DFT results

At the r²SCAN+rVV10 level, free-standing GeO₂(001) (α-PbO₂-type parent phase, Pbcn, No. 60, thickness of 6 cation layers) (indexed using lattice parameters 4.3, 5.3 and 4.8 Å, 2×1 simulation cell, 5 H₂O per 46 Å² added to each of the two surfaces) (remark: not checked against measurements) shows an average charge from Bader analysis for surface H₂O not attached to any cation of 0.01 e.